DFT results

zircon-type lutetium arsenate was studied in r2SCAN, where its calculated energy gap equals 4.56 eV.
Ba2ZnF6 (P-3m1) (+1.5% uniaxial strain along [0001]) was studied in HSE06, where its calculated minimum direct band gap equals 8.299 eV.
LaScPt2Zn (I-4m2, No. 119) (biaxially strained by -3% in the (001) plane) was studied in HSE06 (remark: without LO-TO splitting), where its maximum zone-center phonon frequency (no LO-TO splitting) equals 261 cm-1.
Within r2SCAN, Ca6SSe3Te2 (C2/m, No. 12) is found to have a V/N of 27.7 Å3/atom.